| formula | symmetry | functional | remark | mixing energy relative to Mn₂FePdNi₂ and Mn₂FePdCo₂ in the P4mm structure [meV atom⁻¹] |
|---|---|---|---|---|
| Mn4Fe2Pd2Co3Ni | I4mm | r2SCAN+rVV10 | doubtful: it includes the strain energy of another functional's geometry | -23.93 |